Calculations on FeSi-type CoGe (-3.6% biaxial strain in the (001) plane) with PBEsol yield an atomic volume of 11.6 A^3/atom.